First-principles data

(111) slab in vacuum with 3 cation layers cleaved from bulk cubic ZrO$_{2}$ (space group P$\bar{4}$3m), bare slab, symmetry preserved / r2SCAN+rVV10 (remark: not checked against measurements; keeps its phase only while its symmetry is held; the k-mesh can miss a band edge) / E$_{vac}$ − E$_{CBM}$(bulk) at the surface with the higher vacuum level 3.02 eV / EA (bulk band edge, lower-vacuum-level surface) 2.97 eV
unsupported (211) nanosheet comprising 2 cationic layers of antipolar Pbca-HfO$_{2}$, 10.0 x 5.2 x 5.0 Å reference cell for hkl, uncovered surfaces / one-shot HSE06 on r2SCAN+rVV10 orbitals and geometries (remark: not checked against measurements; the k-mesh can miss a band edge) / E$_{vac}$ − E$_{CBM}$(bulk) averaged over both faces 2.12 eV